First-principles data

Compound	Symmetry	Method	Remark	Highest Γ-point phonon frequency [1/cm]
Ir$_{5}$Ru	Cmmm	hybrid DFT (HSE06)	without LO-TO splitting	231